{"formula": "polar Pca2₁ phase of HfO2 with 6.25 cat.% Ba and 6.25 cat.% W", "case": "stress-free, one SQS (Hf28Ba2W2O64), homogeneous switching, polar layers become spacers and spacers become polar", "xc": "r2SCAN+rVV10", "remark": "not checked against measurements", "energy difference between the reversed and initial states at fixed dopant positions [meV per formula unit]": -10.5, "P_s along c (ΔP/2) [μC/cm²]": 51.5}
{"formula": "polar orthorhombic (Pca21) Hf0.25Zr0.75O2 with Ti on 6.25% of the cation sites", "case": "stress-free, one quasi-random Zr23Hf7Ti2O64 cell, uniform polarization reversal with the polar and spacer layers swapping roles", "xc": "DFT (r2SCAN)", "remark": "not checked against measurements", "energy difference between the reversed and initial states at fixed dopant positions [meV per formula unit]": 0.5, "P_s along c (ΔP/2) [μC/cm²]": 49.4}
{"formula": "Hf0.25Zr0.75O2:Sc (Pca2₁, 12.5% cation-site substitution, 3.12% of O sites vacant for charge balance)", "case": "stress-free, one Zr21Hf7Sc4O62 SQS, homogeneous ferroelectric reversal along the tetragonal-mediated path", "xc": "DFT (LDA)", "remark": "not checked against measurements", "energy difference between the reversed and initial states at fixed dopant positions [meV per formula unit]": 7.2, "P_s along c (ΔP/2) [μC/cm²]": 40.2}
{"formula": "HfO2:Mg (Pca2₁, 6.25% cation-site substitution, 3.12% of O sites vacant for charge balance)", "case": "(111) film with ε_xx = ε_yy = 0% in the film plane, one Hf30Mg2O62 SQS supercell, homogeneous reversal, former spacer layers carrying the polarization afterwards and former polar layers acting as spacers", "xc": "r2SCAN+rVV10", "remark": "not checked against measurements", "energy difference between the reversed and initial states at fixed dopant positions [meV per formula unit]": 37.5, "P_s along c (ΔP/2) [μC/cm²]": 46.5, "P_s (⊥ film plane) [μC/cm²]": 27.1}
{"formula": "polar Pca2₁ phase of ZrO2 with 6.25 cat.% Ba and 6.25 cat.% W", "case": "stress-free, one Zr28Ba2W2O64 SQS, homogeneous ferroelectric reversal along the tetragonal-mediated path", "xc": "DFT-PBEsol", "remark": "not checked against measurements; the tetragonal structure is distorted", "energy difference between the reversed and initial states at fixed dopant positions [meV per formula unit]": -15.6, "P_s along c (ΔP/2) [μC/cm²]": 43.6}
{"formula": "polar Pca2₁ phase of Hf0.5Zr0.5O2 with 6.25 cat.% Zn and 6.25 cat.% W", "case": "stress-free, one SQS (Hf14Zr14Zn2W2O64), homogeneous switching, polar layers become spacers and spacers become polar", "xc": "DFT (r2SCAN)", "remark": "not checked against measurements", "energy difference between the reversed and initial states at fixed dopant positions [meV per formula unit]": 7.2, "P_s along c (ΔP/2) [μC/cm²]": 50.2}